| formula | space group | case | method | result |
|---|---|---|---|---|
| CuAg2Pt3 | P-3m1, No. 164 | -1% uniaxial strain along [11-20] | r²SCAN+SOC | calculated bandgap energy 0.00 eV |
| Ni4Nb4SiGe3 | I4mm, No. 107 | +1.5% uniaxial strain along [110] | DFT (r2SCAN) | mean transverse strain ε_trans -0.503 % |